At the PET-OMat-S (machine-learned potential) level, Sr3MnO [Pm-3m] shows a volume of 29 Å^3/atom.